Computed values

According to r2SCAN, ZnBeSiO4 (R3) has a mean atomic volume of 10.4 Å3/atom.
At the HSE06 level, Na2AuTaO4 (No. 15) shows a mean atomic volume of 13.4 Å3/atom.
According to HSE06, Ca3Ga3Ge2TaO14 (P321) has a mean atomic volume of 12.8 Å3/atom.
According to r2SCAN, Dy10TiSi9O34 (No. 8) has a mean atomic volume of 13.3 Å3/atom.